{"compound": "BeAg2SiTe4", "space_group": "I-4, no. 82", "method": "WC", "theoretical widest gap in the density of states around EF [eV]": 0.889, "theoretical E_gap (HOMO-LUMO) [eV]": 0.889}
{"compound": "ScFeAl2", "space_group": "P4/mmm, no. 123", "method": "r²SCAN", "ΔEf [eV/atom]": -0.32}
{"compound": "Y5Sc4In4", "space_group": "I4/m", "system": "(101) surface, 4.4 Å film", "method": "DFT-LDA", "theoretical electronic band gap [eV]": 0.00}
{"compound": "MgScPt", "space_group": "P-62m, no. 189", "method": "GGA-PBEsol", "remark": "without LO-TO splitting", "highest Γ-point phonon frequency [cm⁻¹]": 343}